First-principles data

Formula; Symmetry; Theory; Remark; Bulk modulus K [GPa]
Al8Te2Se3S3; No. 156; PET-OMat-S+D3(BJ) (machine-learned potential); -; 30
HfZrGe2O8; No. 82; SevenNet-0 (machine-learned potential); -; 208
Li4AgCuSb2; No. 160; PBE; -; 49
Ti3Hf2C2N3; No. 139; MACE-MPA-0 (machine-learned potential); -; 275
Ca3SiN; No. 221; PET-OMat-S (machine-learned potential); -; 55
HfSn2GeO8; No. 2; SevenNet-l3i5 (machine-learned potential); -; 190
FeSO4F; No. 15; PBEsol; not the ground state; 53
Li3Ga2AlS6; No. 12; SevenNet-0 (machine-learned potential); -; 52
Zr2RuFeSe2; R3m; PBE; -; 142
Ti4AlSi3; No. 139; MACE-MPA-0 (machine-learned potential); -; 149
zinc-blende Sn0.5Si0.5; -; WC; -; 59
Pb3STe2; No. 139; MACE-MPA-0 (machine-learned potential); -; 38